First-principles data

formula  system  theory  closest bonding distance of adsorbate Ge to surface Pt [angstrom]  closest bonding distance of adsorbate H to surface Pt [angstrom]
GeH4/Pt(111), clean surface  coverage 0.94 per nm², reacted: split into GeH (on Pt) and 3 × H (on Pt), 3 Ge-H bonds opened  r2SCAN+rVV10  2.37  1.83